Simulation summary

- an extra O atom in amorphous NbN, mean over cells, at the highest saddle of the easiest endless path: r2SCAN (remark: a learned potential made the glass) distance from O to the nearest host atom 2.07 Å, nearest-neighbour count of O 5.3